DFT results

PBEsol gives hexagonal HfNbC2 in P-6m2 a density of states within about 0.2 eV of the Fermi energy of 0.689 states/eV per atom and an average electron speed at the Fermi level of 3.065 10⁵ m/s.